Calculated properties

r2SCAN meta-GGA gives Ag3(HSeO4)(SeO4) [Cc] a formation energy of -0.57 eV atom⁻¹.
r2SCAN meta-GGA gives Nb2MoO6 [No. 14] an atomic volume of 11.3 Å³ per atom.